Calculated properties

At the LDA level, S5 Se1 Ta2 W1 (#8) shows an electronic DOS in a window of about ±0.2 eV centered on the Fermi energy of 0.573 states/eV per atom.
At the r2SCAN level, a cadmium atom occupying a scandium lattice site in wolframite-type ScTaO4 (#13) (1 in 4) shows a theoretical max. energy gap near E_F of 4.267 eV and a theoretical energy gap between occupied and unoccupied states of 0.000 eV.